Simulation summary

## the reaction Ru(C6H6)(chd)* + O* → Ru(chd)* + cyclo[CH(O)CHCHCHCHCH]* on Ru(0001), chd: 1,3-cyclohexadiene
r²SCAN+rVV10//rev-vdW-DF2 results
remark: this method puts whole depositions too far uphill
reaction energy (each species adsorbed separately): -1.21 eV

## 0.50 ML O/Mo(110) in the (2×1) phase (3-fold hollow sites), reaction aniline → C6H6N* + H* (by C-H scission, on the surface's metal atoms), A = 1.12 nm² per cell
RPBE//r²SCAN+rVV10 results
remark: not checked against measurements
reaction energy (from the separated reactants to the adsorbed products, with the surface annealed): 0.56 eV